DFT results

Q: What does r²SCAN with the coupling to phonons give for PdAsSe (space group P213)?
A: The Sommerfeld coefficient γ (r2SCAN, SOC-corrected where applicable) is 6.82 mJ/(mol K²).

Q: What does Eliashberg theory (on r²SCAN's linear response, with PBEsol's spin-orbit correction) give for Sc5AsTe5 (space group C2/m)?
A: The Sommerfeld coefficient γ (r2SCAN, SOC-corrected where applicable) is 13.73 mJ/(mol K²), the Tc (anisotropic Eliashberg, r2SCAN, any SOC correction included) is 0.0 K, the r2SCAN e-ph coupling parameter λ (incl. SOC correction, if any) is 0.24, the Tc (iso. Eliashberg, r2SCAN, incl. any SOC correction) is 0.0 K, the λep⟨(ħω)²⟩ is 88.9 meV² and the Allen-Dynes logarithmic average frequency ωln (r2SCAN, any SOC correction included) is 15.8 meV.